- KLiO<sub>8</sub>I<sub>2</sub> (R-3m): GLLB-SC (remark: doubtful) directionally averaged hole effective mass (harmonic mean) 3.382 m₀
- anatase-type tin(IV) oxide (I4<sub>1</sub>/amd): SCAN directionally averaged hole effective mass (harmonic mean) 3.027 m₀